Computed values

| Compound | System | Method | Remark | Result |
|---|---|---|---|---|
| vacuum-separated ZrO2 (011) slab containing 8 cation layers and constructed from the monoclinic structure (space group P21/c) | with 1 × (3 O replaced by 2 N) on each face per 38 Å² cell | one-shot HSE06 on r²SCAN+rVV10 orbitals and geometries | not checked against measurements | E_surf (mean of both faces, relative to the crystal and free NH3 and H2O at 0 K) 3.42 J m⁻²; relative energy (references: monoclinic P21/c bulk, free NH3 and free H2O, 0 K) 1011.2 meV per cation; ΔE per 3 O → 2 N substitution (vs. bare film, NH3 in, H2O out, negative if favorable) 4.571 eV; change in ionization potential relative to the bare film (from the bulk VBM, averaged over both surfaces) -0.46 eV |
| the reaction W(OH)F4* + H* → WF4* + H2O* on W(110) | - | rev-vdW-DF2 | this method puts whole depositions too far uphill | reaction energy E_rxn, non-interacting separate adsorbates 0.82 eV |
| amorphous indium gallium zinc oxide with an atomic ratio of In:Ga:Zn = 1:2:1 | O atom (bonded to 2 Ga and 1 Zn at 1.82 to 2.05 Å), defect-free, quenched sample 3 | r²SCAN | such values missed their lab check; a learned potential made the glass | C_Q(¹⁷O) 4.84 MHz; η (EFG) 0.84 |
| the gas-phase reaction HCl + Si(OCH3)(OSiH3)3 → CH3OH + SiCl(OSiH3)3 | second reactant: a molecular model of a methoxy group; surface modeled: silica | transition-state theory with Eckart tunneling on PW6B95-D3(BJ)//ωB97X-D3(BJ) | not checked against measurements | log10(k∞/cm³ molecule⁻¹ s⁻¹) at 100 °C -24.9; log10(k∞/cm³ molecule⁻¹ s⁻¹) at 200 °C -22.7; log10(k∞/cm³ molecule⁻¹ s⁻¹) at 300 °C -21.2; log10(k∞/cm³ molecule⁻¹ s⁻¹) at 400 °C -20.2 |
| fluorinated α-Al2O3(0001) with 10.2 F/nm² | reaction Al(C2H5)* + 2 F* → Al vacancy + AlF2(C2H5)(g) at a top Al atom (originally bonded to 3 F and 3 O), in a rebuilt form of the surface, 1.37 nm² cell | ωB97M-V//r²SCAN+rVV10 | not checked against measurements; a state may be metastable; the starting site has a lower form; the surface has many rebuilt forms, and lower ones may exist | desorption energy (E_des) of the etch product 4.56 eV |
| reaction MoO(Cp)* → MoO* + (Cp)* on Mo(110) | - | RPBE//rev-vdW-DF2 | - | activation barrier relative to the adsorbed reactant 0.95 eV |
| the gas-phase dissociative ionization e⁻ + TaEtCl3 → TaCl3 + C2H5⁺ + 2 e⁻ | - | ωB97M-V//ωB97X-D3(BJ) | not checked against measurements; a ground state's spin is unsure; spin-contaminated | minimum energy thermochemically required for the reaction at 0 K 10.64 eV |
| Zr substituting for Nb at a (11-20)-oriented 180° domain wall in R3c LiNbO3 | the Y wall, charge -1, defect at (0.5, 0.5, 0.5) of the non-polar parent's rhombohedral cell, one defect per 82 Å² of wall | r²SCAN on r²SCAN+rVV10 geometries | not checked against measurements | energy barrier for moving the defect-free domain wall over the same wall area 0.214 eV |